monoclinic La₃Ir₂Ga₄ in C2/m, no. 12 / r2SCAN / mean Bader basin volume (La): 21.8 Å³ / mean Bader basin volume (Ir): 27.7 Å³ / mean Bader basin volume (Ga): 20.6 Å³
tetragonal LaPtBN in P4/nmm, no. 129 / r2SCAN / states at the Fermi level: 0.29 per eV per atom
orthorhombic SrNiCuAl₅ in Imm2, no. 44 / r2SCAN / electrons per atom (filled shells, Ni 3d): 9.0 / band centre from the Fermi level (filled shells, Ni 3d): -2.35 eV / electrons per atom (filled shells, Cu 3d): 9.7 / band centre from the Fermi level (filled shells, Cu 3d): -4.11 eV / electrons per atom (filled shells, Al 3p): 2.4 / band centre from the Fermi level (filled shells, Al 3p): -3.37 eV
LaHSe in P63/mmc / r2SCAN / distance to the next valence band: 0.00 eV
ZnPtTeO6 in P-31c / r2SCAN / gap slope with pressure: 35.0 meV/GPa / calculated gap slope with log volume: -4.84 eV / calculated least direct gap slope with log volume: -1.68 eV / hydrostatic bulk modulus: 138 GPa
tetragonal Mg₃In₄ in I4/mmm, no. 139 / r2SCAN / electrons per atom (filled shells, In 5s): 1.4 / band centre from the Fermi level (filled shells, In 5s): -5.17 eV / electrons per atom (filled shells, In 5p): 2.4 / band centre from the Fermi level (filled shells, In 5p): -3.13 eV
monoclinic Na₃Er₂SbTe₆ in C2/m, no. 12 / HSE06 (remark: 4f levels left out) / calculated band gap: 2.3 eV
monoclinic ordered Ba₃Sb₁.₅P₀.₅ in P2₁/c, no. 14 / r²SCAN+rVV10 / nearest neighbours (Ba–P): 3.14 Å / nearest neighbours (Ba–Sb): 3.36 Å